{"formula": "W(110) (clean surface)", "case": "ordered monolayer of the phosphonic acid C11H26NO3P (R-PO(OH)2 → RPO3H* + ½ H2, R = 11-aminoundecyl), coverage 3.54 molecules nm⁻², 1 per surface cell", "xc": "rev-vdW-DF2", "remark": "not checked against measurements", "monolayer formation energy per molecule from the uncoated substrate and the vapor (negative values favorable) [eV]": -3.62, "area-normalised energy of reaction between the uncoated substrate and the vapour (negative when exothermic) [eV/nm²]": -12.8, "substrate work function before coating [eV]": 5.06}
{"formula": "pristine anatase TiO₂(101)", "case": "ordered monolayer of the sulfonic acid C10H5F17O3S (R-SO3H → RSO3* + H*, R = 1H,1H,2H,2H-perfluorodecyl, H* on a surface anion), coverage 3.45 molecules nm⁻², 2 per surface cell", "xc": "rev-vdW-DF2", "remark": "not checked against measurements", "monolayer formation energy per molecule from the uncoated substrate and the vapor (negative values favorable) [eV]": -2.40, "area-normalised energy of reaction between the uncoated substrate and the vapour (negative when exothermic) [eV/nm²]": -8.3}
{"formula": "Pt(111) (clean surface)", "case": "ordered monolayer of the phosphonic acid C8H19O3P (R-PO(OH)2 → RPO3* + H2, R = octyl), coverage 3.75 molecules nm⁻², 1 per surface cell", "xc": "r2SCAN+rVV10 on rev-vdW-DF2 geometries", "remark": "not checked against measurements", "monolayer formation energy per molecule from the uncoated substrate and the vapor (negative values favorable) [eV]": -0.59, "substrate work function before coating [eV]": 5.84}
{"formula": "hydroxylated α-Al2O3(1-102), with 4.1 terminal OH and 4.1 bridging OH per nm²", "case": "ordered monolayer of the silanetriol C10H7F17O3Si (O-H* + R-Si(OH)3 → O-Si(OH)2R* + H2O, R = 1H,1H,2H,2H-perfluorodecyl), 2.74 molecules per nm², 2 per cell", "xc": "r2SCAN+rVV10 on rev-vdW-DF2 geometries", "remark": "not checked against measurements; the silanes aren't cross-linked", "monolayer formation energy per molecule from the uncoated substrate and the vapor (negative values favorable) [eV]": -2.83}
{"formula": "bare monoclinic ZrO₂(1̄11) substrate", "case": "ordered monolayer of the alcohol C4H10O (R-OH → RO* + H*, R = butyl, H* on a surface anion), coverage 2.25 molecules nm⁻², 1 per surface cell", "xc": "BEEF-vdW on rev-vdW-DF2 geometries", "remark": "not checked against measurements", "monolayer formation energy per molecule from the uncoated substrate and the vapor (negative values favorable) [eV]": -1.26}
{"formula": "bare CoSi2(111), ending in a Si-Co-Si trilayer", "case": "ordered monolayer of the thiol C8H18S (R-SH → RS* + ½ H2, R = octyl), coverage 5.47 molecules nm⁻², 2 per surface cell", "xc": "BEEF-vdW on rev-vdW-DF2 geometries", "remark": "not checked against measurements", "monolayer formation energy per molecule from the uncoated substrate and the vapor (negative values favorable) [eV]": -0.57, "substrate work function before coating [eV]": 5.36}
{"formula": "Cu(110) (clean surface)", "case": "ordered monolayer of the phosphonic acid C12H27O3P (R-PO(OH)2 → RPO3H* + ½ H2, R = dodecyl), coverage 3.72 molecules nm⁻², 1 per surface cell", "xc": "BEEF-vdW on rev-vdW-DF2 geometries", "remark": "not checked against measurements; a thicker slab binds a little more weakly", "monolayer formation energy per molecule from the uncoated substrate and the vapor (negative values favorable) [eV]": -2.12}
{"formula": "Co(0001) (clean surface)", "case": "ordered monolayer of the phosphonic acid C10H6F17O3P (R-PO(OH)2 → RPO3* + H2, R = 1H,1H,2H,2H-perfluorodecyl), coverage 2.72 molecules nm⁻², 1 per surface cell", "xc": "r2SCAN+rVV10 on rev-vdW-DF2 geometries", "remark": "not checked against measurements", "monolayer formation energy per molecule from the uncoated substrate and the vapor (negative values favorable) [eV]": -2.04, "substrate work function before coating [eV]": 5.11}